First-principles data

1. ordered Cd0.5Zn0.5Se0.5S0.5 in R3m: DFT-r2SCAN n (E ⊥ c) 2.463, refractive index for polarisation parallel to the c-axis 2.493
2. Ge2HfO7Sn in C2: DFT-r2SCAN refractive index n for polarisation along θ = 9° from z, φ = 180° from x 1.993, refractive index for polarisation parallel to the b-axis 2.029, refractive index n for polarisation along θ = 81° from z, φ = 0° from x 2.078
3. CaO6SnTi2 in Amm2: DFT-r2SCAN index of refraction for a-polarized light 2.263, refractive index for polarisation parallel to the b-axis 2.283, refractive index for polarisation parallel to the c-axis 2.207
4. CaOSZn in Cmc2_1: DFT-r2SCAN index of refraction for a-polarized light 2.166, refractive index for polarisation parallel to the b-axis 2.038, refractive index for polarisation parallel to the c-axis 2.022
5. GaO24P6Sb3 in R3: DFT-r2SCAN n (E ⊥ c) 1.671, refractive index for polarisation parallel to the c-axis 1.665
6. AgInTe4Zn2 in I-42m: r2SCAN and r2SCAN+rVV10 n (E ⊥ c) 2.944, refractive index for polarisation parallel to the c-axis 2.958
7. BH4NaO4 in P2_12_12_1: DFT-r2SCAN index of refraction for a-polarized light 1.495, refractive index for polarisation parallel to the b-axis 1.523, refractive index for polarisation parallel to the c-axis 1.512 [experiment: BH4NaO4 (P-1): refractive index 1.484 (at 589 nm, greatest principal value), refractive index 1.439 (at 589 nm, least principal value)]
8. AgGaTeS in Cc: r2SCAN and r2SCAN+rVV10 refractive index n for polarisation along θ = 44° from z, φ = 180° from x 2.796, refractive index for polarisation parallel to the b-axis 2.850, refractive index n for polarisation along θ = 46° from z, φ = 0° from x 2.882